Computed values

Within HSE06, trigonal ordered In0.5Al0.5N (space group P3m1, trigonal) (uniaxial [1-100] strain of -0.8%) is found to have a calculated smallest direct gap of 2.057 eV. When In0.5Al0.5N (alloy, wurtzite, P63mc) is measured, the optical gap is 2.56 eV (film, sputtered on sapphire, degenerate n-type 10^20-10^21 cm-3, Burstein-Moss shifted).